Ta3 Te2 (space group I4/mmm, tetragonal) / vdW-DF-cx / density 12.11 g/cm³ / energy above competing phases 1 meV/atom / states at Fermi level 0.48 per eV per atom
ThCr2Si2-type PrCo₂P₂ (001) / DFT (r2SCAN) / adsorption energy of H by r2SCAN -0.66 eV